Computed values

C54-titanium disilicide, (001) surface, t$_{film}$ = 6.4 Å by LDA -> workfunction 4.1 eV [lab value: TiSi2 (Fddd): work function = 4 eV]
MoP (space group P-6m2), (11-20) surface, 9.7 Å film by PBEsol -> workfunction 4.6 eV
YAuGe (space group P63mc), (11-20) surface, 6.6 Å film by PBEsol -> workfunction 4.2 eV
WMoTe$_4$ (space group Pm), 2D form, 2 ML by PBE+D3(BJ) -> workfunction 4.4 eV